DFT results

1. Si (Fd-3m), ordered alloy with Al on 1 of 16 Si sites, neutral Si15Al cell of symmetry F-43m: RPBE average lattice constant a (per host unit cell) 5.531 Å
2. clean RuAl(110), surface Al atom (bonded to 6 Ru and 3 Al, and to F of the adsorbate; level with the adsorbate-free surface's top heavy atom) beside reacted SiF4 (split into F3Si (on Ru) and F (on Al and Ru)), coverage = 1.00/nm2: RPBE ΔSCF on r2SCAN+rVV10 geometries (remark: its lab check passed, but had no case like this; other products may be lower) Al 2p3/2 binding energy shift relative to the substrate peak 0.75 eV
3. AgPt5P (P4/mmm), structure optimized with r2SCAN: r2SCAN + SOC (remark: the lattice has imaginary phonons at 295 K in one or more functionals) specific Sharvin conductance, (001) plane 0.655 ×10¹⁵ S/m², specific Sharvin conductance, (100) plane 0.700 ×10¹⁵ S/m², specific Sharvin conductance, (110) plane 0.699 ×10¹⁵ S/m², specific Sharvin conductance, (101) plane 0.708 ×10¹⁵ S/m², specific Sharvin conductance, (111) plane 0.692 ×10¹⁵ S/m²
4. the reaction RuCl2(CO)2* → RuCl(CO)2* + Cl* on Ru/Si-terminated CsCl-type RuSi(110): rev-vdW-DF2 (remark: this method missed its lab check; the saddle has no imaginary mode on a rigid slab) activation energy (Ea) relative to the adsorbed reactant state 0.73 eV
5. added Cu atom in a-In2O3, charge state q = +2, arithmetic mean over cells: r2SCAN+rVV10 on r2SCAN geometries (remark: not checked against measurements; a learned potential made the glass) activation barrier for moving 10 Å from the ground-state site 2.06 eV
6. amorphous phase of InGaZnO4 (3 K/ps quench), O atom (bonded to 1 Ga and 2 Zn; 3.65 Å from the defect) at an O vacancy (charge 0; the missing O was bonded to 1 In and 2 Ga; nearest metals Ga at 1.5 Å, Ga at 1.7 Å, In at 2.4 Å, In at 3.2 Å and Ga at 3.6 Å): r2SCAN meta-GGA (remark: not checked against measurements; a learned potential made the glass; with the core hole its sign may differ) O 1s XPS binding energy shift (initial-state approximation) referenced to the mean of all O sites in the defect-free film -0.03 eV, initial-state contribution to the O 1s binding energy shift, referenced to the same atom with no defect present -0.11 eV
7. pair of neutral Ca and Pt atoms in vacuum, zero of energy at infinitely separated atoms, lowest electronic state obtained: scalar-relativistic ωB97M-V (remark: not checked against measurements) interaction energy ΔE_int at 0.7 Å 674.5 eV, interaction energy ΔE_int at 0.8 Å 394.2 eV, interaction energy ΔE_int at 0.9 Å 236.0 eV
8. an isolated pair of neutral Li and As atoms, lowest electronic state found, relative to the separate atoms: scalar-relativistic MP2 (remark: not checked against measurements) interaction energy ΔE_int at 0.35 Å 573.6 eV, interaction energy ΔE_int at 0.4 Å 419.3 eV, interaction energy ΔE_int at 0.45 Å 314.0 eV, interaction energy ΔE_int at 0.5 Å 237.3 eV, interaction energy ΔE_int at 0.6 Å 136.9 eV, interaction energy ΔE_int at 0.7 Å 80.98 eV
9. Fe in place of Ti paired with a vacancy of O at the head-to-tail 90° domain wall on (101) in tetragonal PbTiO3, charge +1, defect at (0.5, 0.5, 0.5) and (0.5, 0.5, 0) of the non-polar parent's cell, one defect per 89 Å² of wall: r2SCAN+rVV10 (remark: not checked against measurements; the periodic cell distorts the wall's potential step; uncorrected for its images' field, which can attract the wall; a lower bound) overall energy barrier for the domain wall to pass the defect, easier direction 0.307 eV, highest overall energy barrier for domain-wall motion past the defect in the harder direction 0.446 eV
10. Ti (P63/mmc), vacancy-trapped boron, exposed to B2H6 and H2 at 1 bar each, equilibrium vacancy population, compound formation suppressed: r2SCAN+rVV10 on rescaled r2SCAN geometries (remark: not checked against measurements; beyond the dilute limit, so only a formal value) log₁₀ ceq (dissolved B atoms per host atom, T = 400 °C) 1.6, log₁₀ ceq (dissolved B atoms per host atom, T = 800 °C) 3.5
11. ScAl3 (Pm-3m), B at a vacancy trap on the Al sublattice, B neighbouring 4 Al and 4 Sc, vacancy creation included, B dissolved from rhombohedral α-B, Al removed to its elemental phase: RPBE on rescaled r2SCAN geometries (remark: not checked against measurements) solution energy without ZPE correction 2.22 eV
12. AlCpCl2 adsorbed on Al-terminated Al3Ta(110): detailed balance with unit sticking on RPBE//rev-vdW-DF2 (remark: the same calculation in rev-vdW-DF2 missed its lab check on binding energies) log10(k_des/s⁻¹) at 200 °C 6.3, log10(k_des/s⁻¹) at 300 °C 8.3, log10(k_des/s⁻¹) at 400 °C 9.6
13. methylated a-SiO2 (SiOCH model) with 2.8 Si-CH3 and 1.4 OH per nm², (ethylcyclopentadienyl)(pyrrolyl)ruthenium adsorbed, 1.45 nm² periodic slab, gas held at 10 Pa: transition-state theory on r2SCAN+rVV10 (remark: not checked against measurements; one patch of a glass that a learned potential made; the slab may have a lower form) log₁₀ of the equilibrium fractional surface coverage of the undissociated molecule at 250 °C, reactions excluded -5.0
14. Pd2Si (P-62m), V_Pd defect, Pd 3g site: r2SCAN + defect scattering theory (remark: not checked against measurements; the crystal distorts easily, so it may depend on the cell) isotropic average of the dilute-limit defect resistivity per at.% 11.8 μΩ cm per at.%, residual resistivity increase per at.% of defects along [100], dilute limit 12.4 μΩ cm per at.%, specific residual resistivity along the c axis (dilute limit) 10.7 μΩ cm per at.%
15. L10 PdZn (P4/mmm): RPBE + Boltzmann transport (remark: the same calculation in r2SCAN missed its lab check) a-axis electron mean free path at 295 K, ρλ/ρph 27.9 nm, electron mean free path λ along c at 295 K, from the ρλ product and the phonon-limited resistivity 27.3 nm, current-weighted average electronic mean free path in the a direction at 295 K 30.5 nm, current-weighted electron mean free path along the c axis at 295 K 29.2 nm
16. HfO2 (Pca21), interstitial O, charge -1, spin 1/2, about C1 symmetry, nucleus: O with 3 Hf at 2.05 to 2.14 Å, 2.48 Å from the atom with the most spin: HSE06 hybrid DFT (remark: this charge is never the stable one; the electron may be partly the host's own) isotropic ¹⁷O hyperfine constant A_iso -6.18 MHz, ¹⁷O anisotropic HFCC A_aniso (A∥ = A_iso + 2A_aniso) -5.18 MHz, eQV_zz/h at the ¹⁷O nucleus 2.03 MHz, ηQ 0.27, Voronoi atomic spin population ρ 0.028 electrons, Ns↑ − Ns↓ in the atom's PAW sphere 0.001 electrons
17. hydroxyl-covered wurtzite-type ZnO(0001) bearing 5.6 bridge-bonded OH groups per square nanometer, C atom (bonded to 3 H and C) of intact adsorbed acetic acid, coverage = 0.92/nm2: HSE06 ΔSCF on r2SCAN+rVV10 geometries (remark: not checked against measurements; the slab has an unscreened polarization field; at best metastable, as a reacted form is lower; a bond of the surface opens) C 1s binding energy shift relative to C bonded to 3 H and C in gas-phase AcOH -3.58 eV
18. zircon-type HfSiO4, Ti_Hf–H_i center, charge +1, C1 symmetry, local vibrational mode: the 3rd highest of 4, a bend or wag of H across its bond to O, in a phonon gap: HSE06 at r2SCAN's lattice (remark: its lab check passed, but had no case like this) ω_harm 772 cm^-1
19. alpha-quartz GeO2, F_i defect, at the global minimum of its migration energy profile: HSE06 hybrid DFT (remark: a rival form or path lies close; not checked against measurements) P_min (q = -1, EF at VBM), lowest principal value of the elastic dipole tensor Pij (P > 0 for expansion) 0.2 eV, intermediate principal value of the elastic dipole tensor (positive = expansive) for charge state -1, Fermi level at the VBM 3.1 eV, P1 in the -1 charge state for EF = Ev (elastic dipole principal values ordered P1 ≥ P2 ≥ P3, positive for dilatation of the crystal) 5.3 eV
20. the aqueous cleavage of the Si-O bond of Si(CH3)3-OSiH3 (a cluster model of a low-k organosilicate) by acetic acid, 3 further explicit waters, etchant at 1 mol/L, associative path: ωB97M-V/C-PCM//B3LYP-D4 (remark: this method missed its lab check) G_rel of the reactant complex (RC) at 25 °C, with the infinitely separated reactants set to zero 34.1 kJ mol⁻¹, Gibbs free energy change at 25 °C from the separated reactants to transition state 1 (Si-O bond-forming step) 133.8 kJ mol⁻¹, Gibbs free energy of the intermediate (adduct) relative to the separated reactants at 25 °C 126.7 kJ mol⁻¹, ΔGPC relative to isolated reactants (T = 25 °C) 57.7 kJ mol⁻¹
21. the reaction Ni(tmeda)Cl2* + AlCl2* → Ni(tmeda)Cl* + AlCl3* on Al/Ni-terminated NiAl(110), tmeda: tetramethylethylenediamine: harmonic transition-state theory on r2SCAN+rVV10//rev-vdW-DF2 (remark: the same calculation in rev-vdW-DF2 missed its lab check on barriers; the saddle is only one stage's, and another may be higher; DFT didn't follow the whole path) log10 of the reverse rate constant in s⁻¹ at 300 °C, per site at unit coverages 2.0
22. Ni3Si (Pm-3m), nitrogen hopping between interstitial positions, exposed to N2 at 1 bar, extrapolated from infinite dilution, ignoring compound formation: RPBE + harmonic transition-state theory on rescaled r2SCAN geometries and vibrations (remark: not checked against measurements; reaching this path from the most stable site may cost more) log10 P (permeability in atoms/m/s, T = 100 °C) -26.3, log10 P (permeability in atoms/m/s, T = 400 °C) -6.5, log10 P (permeability in atoms/m/s, T = 800 °C) 2.7
23. Ti(NH2)F(a) → Ti(NH)F(a) + H(a) on TiN(100)-N/Ti: RPBE//rev-vdW-DF2 (remark: this method puts whole depositions too far uphill) surface reaction energy ΔE, each adsorbate in its own cell 0.67 eV
24. gaseous ReS3, name: rhenium trisulfide: binary-encounter-Bethe (BEB) theory on Hartree-Fock orbitals with an ωB97M-V threshold (remark: not checked against measurements; its ionization threshold is unsure; Hartree-Fock's electronic state may differ from DFT's) total electron-impact ionization cross section at the peak 14.4 Å², peak position of the electron-impact ionization cross section 65 eV
25. zinc- and hafnium-codoped wurtzite AlN, with 16.7% and 16.7% of cation sites occupied, respectively, (0001)-oriented film at +1% biaxial strain, single Al32Zn8Hf8N48 special quasirandom structure, monodomain: r2SCAN+rVV10 clamped-ion piezoelectric constant e33 -0.53 C/m², e33 − e33^(0), with e33^(0) the clamped-ion term 2.93 C/m², frozen-ion elastic constant C33 402 GPa
26. bare Ru(0001), tricarbonyl(1,3-cyclohexadiene)ruthenium adsorbed on a full inhibitor layer of aniline (bound by aniline → C6H6N* + ½ H2; 1.9 per nm²), less one molecule per cell,, 1.57 nm² cell: transition-state theory on optB88-vdW//r2SCAN+rVV10 (remark: not checked against measurements; with estimated vibrations) Arrhenius activation energy Ea,des for desorption of the intact molecule, T = 250 °C 3.63 eV, log10 of the rate constant for non-dissociative desorption in s⁻¹ at 150 °C -22.4, log10 of the rate constant for non-dissociative desorption in s⁻¹ at 250 °C -14.1, log10 of the rate constant for non-dissociative desorption in s⁻¹ at 350 °C -8.5
27. bare W(110), MoOCl4 adsorbed on a full inhibitor layer of ethanol (bound by EtOH → C2H5O* + ½ H2; 6.7 per nm²), 1.48 nm² cell: rev-vdW-DF2//r2SCAN+rVV10 (remark: not checked against measurements; the adsorbed precursor is ionized, so this holds only at about one per cell) molecular adsorption energy, E(surface + molecule) − E(surface) − E(molecule) -1.91 eV
28. gas-phase dissociation GaCpMe2 → GaCpMe + CH3: ωB97M-V//ωB97X-D3(BJ) (remark: not checked against measurements) D_0 3.11 eV
29. gaseous GeCpCl3, name: trichloro(cyclopentadienyl)germane: binary-encounter-Bethe (BEB) theory on Hartree-Fock orbitals with an ωB97M-V threshold (remark: not checked against measurements) electron-impact TICS at 10 eV 0.207 Å², electron-impact TICS at 12 eV 0.699 Å², electron-impact TICS at 15 eV 2.65 Å², electron-impact TICS at 20 eV 7.59 Å², electron-impact TICS at 30 eV 14.7 Å², electron-impact TICS at 50 eV 20.7 Å²
30. amorphous Ga-Zn mixed oxide with a molar Ga-to-Zn ratio of 1:1, Ga atom (bonded to 4 O; 3.14 Å from the defect) at an O vacancy (charge +2; the missing O was bonded to 2 Ga and 1 Zn; nearest metals Zn at 2.7 Å, Ga at 2.7 Å, Ga at 3.1 Å, Zn at 3.7 Å and Ga at 3.8 Å): LAK on r2SCAN geometries (remark: such values missed their lab check; a learned potential made the glass) ⁷¹Ga C_Q 12.8 MHz
31. IrF* → Ir* + F* on O-precovered Ir(211) (11.0 O/nm²), A = 1.09 nm²: r2SCAN+rVV10//rev-vdW-DF2 (remark: the same calculation in rev-vdW-DF2 missed its lab check on clean surfaces' barriers; the layer rearranges into a higher form than its reference, and a lower one may exist; an adsorbed state may be short-lived; the barrier may be too high, as the path starts above the reactants' lowest state; the search may have missed a lower arrangement of the layer) reverse Ea relative to isolated adsorbed products 0.30 eV
32. SiHI(a) → SiH(a) + I(a) on CoSi(100)-Co/Si: RPBE//rev-vdW-DF2 (remark: not checked against measurements; a bond is so stretched that an adsorbate may be little more than its pieces) surface reaction energy ΔE, each adsorbate in its own cell 0.13 eV